[r2SCAN+rVV10] BaTa18Mo16As4 in P4/mmm: work function of the most stable termination of the lowest-energy surface = 2.07 eV